Computed values

water attack on cluster-modeled SiGe (GeH(SiH3)(OH)-SiH3) with Ge-Si bond rupture in aqueous solution, in neat water with 3 additional explicit waters, direct route without adduct formation; DLPNO-CCSD(T)/CBS//B3LYP-D4 plus ωB97M-V/SMD solvation (remark: this method missed its lab check; ωB97M-V's barriers for Ge and SiGe are far above those from measured etch rates); Gibbs energy barrier at 25 °C (largest rise from the reactants or any minimum reached first): 183.2 kJ/mol; log10 of the Eyring rate per bond in s⁻¹ (25 °C, in pure water): -19.3
the gas-phase dissociation GaCl(NMe2)⁻ → GaCl⁻ + NMe2; ωB97M-V//ωB97X-D3(BJ) (remark: not checked against measurements); dissociation energy at 0 K: 2.99 eV
rutile SnO2 (space group P42/mnm), Au on Sn's site, charge +1, no free-carrier scattering, 1e20 defects/cm³, averaged over directions; PBEsol (partly with r2SCAN force constants) + T-matrix and Boltzmann transport (remark: the same calculation in r2SCAN missed its lab check on dopants that give free carriers; the defect's scattering is probably a little low); reduction of the lattice thermal conductivity at 300 K: 16 %; added thermal resistivity at 300 K: 5.0 m K/kW
gas-phase dissociation AlCl3(NHMe2)⁻ → AlCl3⁻ + HNMe2; ωB97M-V//ωB97X-D3(BJ) (remark: not checked against measurements; the ion is at best metastable; a dipole-bound anion wouldn't show in this basis); dissociation energy at 0 K: 0.25 eV
short-circuited MoN(0001)/AlN(0001)/MoN(0001) capacitor with a wurtzite film and Mo-terminated electrodes, tFE = 8 cation layers, MoN (NiAs type) strained to match the FE, single domain, abrupt metal/FE interfaces; r2SCAN+rVV10 (remark: the same calculation in HSE06 missed its lab check); electron barrier (interface that the polarization points away from): 2.46 eV; electron barrier (interface that the polarization points toward): 3.11 eV; hole barrier (interface that the polarization points away from): 2.48 eV; hole barrier (interface that the polarization points toward): 1.83 eV
bare amorphous HfO2 surface, etch step *OH + *OH → *O + H2O(g) (H2O forming from OH and a neighbouring OH; once the site has reacted with 2 HBr), 1.19 nm² slab cell; r2SCAN+rVV10 (remark: not checked against measurements; one patch of a glass that a learned potential made; the initial surface may have a lower form); reaction energy (to the separated products): 1.77 eV; reaction energy (to the adsorbed products, before desorption): 0.58 eV
O at the coincidence interface of Cu(111) with O-terminated α-quartz SiO2(0001), one solute atom per 0.66 nm², matched at 4:1 surface cells, rotated by 0°, SiO2 strained by 2.8% and 2.8%; r²SCAN (remark: not checked against measurements; an idealized interface, with no sites tried inside the SiO2); segregation energy from an interstitial site in bulk Cu (negative if bound) (most stable site): -1.20 eV
4H-carborundum, rhodium interstitial (Rh_{i}), total spin moment of 0 μB in the +3 charge state and 1 μB in the +2 charge state; DD-r2SCAN; mass-weighted displacement ΔQ between the charge states (+3/+2): 0.94 amu^½ Å; largest displacement of an atom between the charge states (+3/+2): 0.10 Å
reaction Nb(N(CH3)2)5(g) + 2 SiH3CH3(g) → NbSi2(s) + 5 CH3NCH2(g) + 9/2 H2(g) + 2 CH4(g); rev-vdW-DF2 (remark: this method missed its lab check, putting depositions too far uphill); electronic reaction energy: 4.04 eV; reaction free energy with each gas at 1 bar (200 °C): -2.39 eV; reaction free energy with each gas at 1 bar (300 °C): -3.56 eV; reaction free energy with each gas at 1 bar (400 °C): -4.72 eV
gaseous Cu(iPr-amd), 10 Pa in 100 Pa of N2, iPr-amd: N,N'-diisopropylacetamidinate; unimolecular rate theory on PBE0-D3(BJ) (remark: the same calculation in ωB97M-V missed its lab check on main-group rates; the vapour is mostly oligomers, which may decompose faster; faster routes may be missing); log10 of the total one-step unimolecular decomposition rate by way of monomers in s⁻¹ (100 °C): -20.9; log10 of the total one-step unimolecular decomposition rate by way of monomers in s⁻¹ (200 °C): -11.1; log10 of the total one-step unimolecular decomposition rate by way of monomers in s⁻¹ (300 °C): -4.8; log10 of the total one-step unimolecular decomposition rate by way of monomers in s⁻¹ (400 °C): -1.2; temperature at which the total one-step unimolecular decomposition rate by way of monomers reaches 0.01 s⁻¹: 375 °C
clean Si(001)-2×1, with one P atom just under the site, reaction AsH3(g) → AsH2* + H* (dissociative adsorption) at the two atoms of one dimer (bare Si and bare Si), 2.36 nm² cell; r2SCAN+rVV10; length of the new As-Si bond in the product: 2.38 Å; length of the new H-Si bond in the product: 1.49 Å
the reaction Ta((CH3)3CN)(CH3NCH2)(N(CH3)2)2* → Ta((CH3)3CN)(N(CH3)2)2* + CH3NCH2* on Al-terminated Al3Ta(110); optB88-vdW//rev-vdW-DF2 (remark: this method puts whole depositions too far uphill); reaction energy (each species adsorbed separately): 0.30 eV
the gas-phase dissociative ionization e⁻ + GaMe2(NHMe) → GaMe2 + NHMe⁺ (rearranged) + 2 e⁻; B2GP-PLYP-D3(BJ)//ωB97X-D3(BJ) (remark: not checked against measurements); thermochemical threshold energy at 0 K: 9.66 eV
gaseous TiCl3(OPh), name: trichloro(phenoxo)titanium; ωB97M-V without VV10//ωB97X-D3(BJ); dipole moment: 3.28 D
beta-trisilicon tetranitride (space group P6_3/m), gallium atom occupying a silicon lattice site (Ga_{Si}), charge 0, spin 1/2, about Cs symmetry, nucleus: Si with 4 N at 1.72 to 1.77 Å, 1.77 Å from the atom with the most spin, mean of 2 alike; HSE (remark: the isotropic part lacks core polarization); principal ²⁹Si hyperfine value (smallest in size): 25.2 MHz; principal ²⁹Si hyperfine value (middle in size): 25.3 MHz; principal ²⁹Si hyperfine value (largest in size): 25.9 MHz
Al3Ti (titanium trialuminide) (space group I4/mmm), cobalt atom occupying a titanium lattice site (Co_{Ti}), Al3Ti-type structure; PBEsol + defect scattering theory (remark: not checked against measurements; it's magnetic in only some functionals); residual resistivity in the dilute limit (averaged over directions): 46.5 μΩ cm per at.%